Formula  Symmetry  System  Functional  Result
rubidium silver indium fluoride (Rb2AgInF6)  I4/m  -  hybrid DFT (HSE06)  E_f -2.48 eV/atom
ThC4  C2/m  -  DFT (r2SCAN)  E_f -0.14 eV/atom
zirconium selenide (Zr3Se4)  P63/m  -  DFT (r2SCAN)  cell volume per atom 25.5 A^3/atom
intermetallic Zr3Rh2IrBi3  P3m1  start: r²SCAN  G0W0@r2SCAN  lowest direct QP gap from one-shot GW starting from r2SCAN 1.27 eV; direct QP gap minus fundamental QP gap (G_0W_0 from r2SCAN) 0.00 eV
B2 CdYb  -  -  DFT (r2SCAN)  intrinsic resistivity at 300 K 11.8 uOhm cm
ZrIn2Si3O9  P63/m  -  a calculation of effective masses (r2SCAN on HSE06's structure, without spin-orbit coupling)  hole effective mass in the lightest direction 1.24 m_0; hole effective mass in the heaviest direction 1.24 m_0; splitting between the top two valence bands at the VBM 0.40 eV; minimum interband spacing to the next-higher band over near-edge electron states 0.29 eV; minimum energy spacing between the highest and second-highest valence bands near the band edge 0.20 eV; splitting between the spin-up and spin-down conduction band minima 0.00 eV
LiNaSO4  P31c  -  DFT (r2SCAN)  E_f -1.97 eV/atom
lutetium aluminum oxide (Lu3AlO6)  R-3  -  DFT (r2SCAN)  relative coherence contribution to the lattice thermal conductivity at 300 K (BTE, r2SCAN) 4 %; lattice thermal conductivity anisotropy ratio κ_max/κ_min at 300 K (BTE, r2SCAN) 1.13; κ_lat along the lowest-conductivity axis (T = 300 K, BTE, r²SCAN) 10.60 W/(m·K); ⟨Γ/ω⟩ (phonon BTE, r2SCAN, 300 K) 1.5 %; lattice thermal conductivity along the most conductive direction at 300 K (BTE, r2SCAN) 11.94 W/(m·K); thermal-conductivity-weighted median phonon mean free path at 300 K from r2SCAN BTE calculations 127.4 nm
intermetallic CaCu  Cmcm  -  phonons alone in r2SCAN, at 300 K  electron MFP at 300 K from r²SCAN 15.4 nm
intermetallic NbNi5Ga4  R-3m  -  DFT (r2SCAN)  E_f -0.37 eV/atom
NiPd4GaAs  P4/mmm  -  DFT (r2SCAN)  E_f -0.42 eV/atom
Li3Be2I7  Cmce  -  r2SCAN+rVV10  volumetric mass density 4.24 g/cm3; E_compound − E_competing phases 21 meV per atom; cohesive energy per atom 2.89 eV/atom